DFT results

According to HSE, Al on Sn's site next to Sb on Sn's site in rutile SnO2 (P42/mnm) (charge +1, spin 1/2, about C1 symmetry, nucleus: Sn with 6 O at 2.03 to 2.22 Å, 2.22 Å from the atom with the most spin, the higher in isotropic coupling's size of 2 such) (remark: the isotropic part lacks core polarization) has a Fermi contact term of the ¹¹⁹Sn hyperfine interaction of 108 MHz and a ¹¹⁹Sn dipolar hyperfine coupling T (A∥ = a_iso + 2T) of 6.32 MHz.